Calculated properties

| crystal | system | method | remark | core-level Cu 2p3/2 binding energy (from the Fermi level, calibrated to one measured line) [eV] | core-level Cu 2p3/2 binding-energy shift (relative to the substrate's own line) [eV] |
|---|---|---|---|---|---|
| bare Cu(111) slab | surface Cu atom (bonded to 9 Cu, and to In of the adsorbate; 0.1 Å below the adsorbate-free surface's top heavy atom; one of 3 alike) beside intact adsorbed InCl3, adsorbed at an areal density of 1.14/nm² | RPBE ΔSCF on r2SCAN+rVV10 geometries | its lab check passed, but had no case like this; at best metastable, as a reacted form is lower | 932.83 | 0.02 |